Crystal; Symmetry; Case; Method; Remark; Result
Ag2Al2STeSe2; C2; -; PET-OMAD-S (machine-learned potential); -; average volume per atom 24.5 Å^3/atom
Ag1 Au1 O4 Sr2; C2/m; -; r2SCAN meta-GGA; -; static relative permittivity 14.0
TiSiO4; I-4; -1.5% biaxial strain in the (001) plane; DFT-LDA; doubtful: the cell's symmetry or starting geometry may have kept it from a lower structure; average volume per atom 20.0 Å^3/atom
O9 Si4 Sr1; C2; -; DFT (PBEsol); doubtful; reciprocal of the direction-averaged inverse hole effective mass 2.199 mₑ